A (112̄0)-oriented surface of hexagonal zirconium beryllium silicide (ZrBeSi) (P6₃/mmc) (7.4 Å slab) was studied in GGA-PBE, where its specific surface energy equals 2.31 J m⁻².

Within r²SCAN, a silicon dopant on a boron site in a sheet of boron nitride (with 25% silicon) is found to have a total spin magnetic moment of the cell of 1 μB and a maximum spin magnetic moment on a single atom of 0.097 μB.

The (11-20) surface of PbCdSSe (R3m) (6.2 Å film) was studied in HSE06@PBE, where its calculated energy band gap equals 2.74 eV.

Measurements on TiO2 (anatase, I41/amd) find a hole mass of 0.8 m_e. hexagonal titanium dioxide (P6₂22) was studied in rSCAN (remark: doubtful), where its harmonic mean of the directional hole effective masses equals 1.743 m_0.

A neutral missing tantalum atom in monoclinic Ta₂TiGe₂Si₄ (C2) (27 atoms per supercell, pure elements as reference) was studied in PET-OMAD-S (machine-learned potential), where its formation enthalpy equals 3.40 eV.

orthorhombic ordered W₀.₅Mo₀.₅Ge₀.₅Si₁.₅ (010) (Amm2) (4.6 Å slab) was studied in AM05, where its N(E) within ~0.2 eV of E_F equals 0.666 states/eV per atom.

Within PET-OMat-S (machine-learned potential), an yttrium dopant on a zirconium site in tetragonal zirconium niobium oxide (ZrNbO₄) (P4̄m2) (1 in every 4 substituted) is found to have a substitutional energy of -1.20 eV.

Within GGA-PBE, the (010) surface of Li2HfO3 (C2/c) (13.4 Å film) is found to have an ionization potential (IP) of 5.50 eV.

As measured, Si (Fd-3m) has a band gap of 1.11 eV (diamond, 298 K). diamond cubic Si (Fd-3m) was studied in GGA-PBE, where its calculated energy band gap equals 0.61 eV.

The (001) surface of MnWO4 (P2/c) (5.0 Å film) was studied in GGA-PBEsol, where its maximum spin magnetic moment on a single atom equals 4.323 μB.

A neutral oxygen self-interstitial in triclinic VTiP₄O₁₄ (P1) (40 atoms per supercell, pure elements as reference) was studied in GGA-PBE, where its formation enthalpy equals 2.02 eV.

trigonal ordered In₀.₅Ga₀.₂₅Al₀.₂₅Sb (112̄0) (P3m1) (8.9 Å slab) was studied in GGA-PBEsol, where its ionization potential (IP) equals 4.87 eV.

Within SCAN, antifluorite magnesium stannide is found to have a N(E) within ~0.4 eV of E_F of 0.090 states/eV per atom.

tetragonal ordered AgCl₀.₅I₀.₅ (P4mm) was studied in MACE-MPA-0+D3(BJ) (machine-learned potential), where its atomic volume equals 24.9 Å^3/atom.

Neutral carbon in an interstitial position in monoclinic zirconium titanium nitride (Zr₂TiN₃) (P2/m) (cell size N_atoms = 24) was studied in GGA-PBEsol, where its N(E) within ~0.4 eV of E_F equals 0.335 states/eV per atom.

Within PBE+D3(BJ), a freestanding sheet of monoclinic In₆Te₃Se₂S (Cm) (1 layer thick) is found to have a calculated lowest direct band-gap energy E_dir of 1.076 eV.